GGA-PBEsol gives Ba2NiAg3Si2 (space group P3m1) (on the lattice of Ba2NiCu3Si2) (remark: doubtful) a θ<sub>D</sub>^el of 259.1 K. r²SCAN predicts that Zn<sub>2</sub>Au<sub>2</sub>Sc<sub>3</sub>Ge<sub>2</sub> (space group Cm) has a θ<sub>D</sub>^el of 301.2 K. r²SCAN predicts that InAuNi<sub>2</sub> (space group P4/mmm) has a θ<sub>D</sub>^el of 312.6 K. PET-OMat-S (machine-learned potential) gives Rh2Co (space group C2/m) a θ<sub>D</sub>^el of 413.1 K. GGA-PBEsol gives Y<sub>2</sub>ZnGeN<sub>4</sub> (space group I-42m) a θ<sub>D</sub>^el of 323.6 K. vdW-DF-cx predicts that tin monosulfide (SnS) (space group P-6m2) has a θ<sub>D</sub>^el of 207.7 K. When SnS (orthorhombic, Pnma) is measured, the Debye temperature is 270 K (80 K). GGA-PBEsol predicts that LuRu2BP (space group Cmcm) has a θ<sub>D</sub>^el of 377.6 K. r²SCAN gives AlRh<sub>2</sub>Pt<sub>3</sub> (space group Cmmm) (at the lattice parameters of Pt<sub>3</sub>Cu<sub>2</sub>Al) a θ<sub>D</sub>^el of 281.4 K.